- bare Si(100) in the p(2×2) buckled-dimer reconstruction, reaction Si2H6 → SiH2(SiH3)* + H*, 1.18 nm² cell: r2SCAN+rVV10 (remark: this method missed its lab check on barriers; a lower path may exist) activation energy from the adsorbed state 0.12 eV, ETS relative to the separated reactants -0.51 eV
- rutile-structured TiO2 with Ti-site co-substitution of 1 B and 1 Ta per 8-f.u. supercell, lowest arrangement found, stress-free, space group P1, the ideal rutile cell's axes a ≤ b, single domain at 0 K and fixed strain: r2SCAN+rVV10 with PBEsol's Born charges and ε∞ (remark: this method missed its lab check; seems to include a switch that may be irreversible; the cell is polar, so this may be a frozen ferroelectric's response; undoped rutile TiO2 comes out much too soft) ΔD/(ε0 ΔE) along b between E = ±1 MV/cm 128, polarisation response to a 1 MV/cm field along b, in the less polarisable sense 8.02 μC/cm², energy storage density at 1 MV/cm along b, in the stiffer direction 3.71 J/cm³, b-axis polarisation at 1 MV/cm relative to zero field (softer sense) 14.44 μC/cm², ESD at 1 MV/cm along b (softer bias polarity) 6.04 J/cm³